Simulation summary

## freestanding HfO₂ membrane with (101) faces and 8 cation layers, derived from the polar oIII polymorph (Pca2_1), bulk P along [001], 1 surface oxygen per face per 36 Å² cell replaced, each by 2 fluorine atoms
r2SCAN+rVV10 results
remark: not checked against measurements; includes the effect of the field from its faces' net charge; it may have no barrier to the lower form; only metastable
surface excess energy per unit area, averaged over the top and bottom surfaces and referenced to the crystal and free HF and H₂O at 0 K: 0.865 J/m2
total energy referenced to the monoclinic (P21/c) bulk crystal and isolated HF and H₂O at T = 0 K: 290.3 meV per cation
ΔE per O → 2 F exchange vs. the bare slab (HF in, H₂O out, negative if favorable): -3.419 eV
relative energy (vs. this slab's lowest-energy structure found): 14 meV per cation